* tetragonal LiZn2InSe4 in I-42m: derived from G0W0 with the Wannier-Mott model (from r2SCAN) computed absolute difference between the optical band gap and 2.5 eV 0.31 eV